## Fr2AmB2O7 (C2/c)
r2SCAN results
sizes of spin moments (with spin-orbit coupling, Am): 2.55 μB
net spin moment (with spin-orbit coupling): 2.89 μB per formula unit

## ScMg4Hf (P4/mmm)
r2SCAN results
sizes of spin moments (with spin-orbit coupling, Hf): 0.33 μB

## Tl2PbAuBr6 (P-1)
r²SCAN+rVV10 results
sizes of spin moments (with spin-orbit coupling, Au): 0.26 μB

## YbBrCl2 (C2/m)
r²SCAN+rVV10 results
sizes of spin moments (with spin-orbit coupling, Yb): 0.77 μB